## InNi4Sc5 (P4/mmm)
r2SCAN results
volume-normalised absorption cross-section of a small spherical particle in water over 400–700 nm: 17 μm²/μm³
volume-normalised absorption cross-section of a small spherical particle in water over 700–1350 nm: 10 μm²/μm³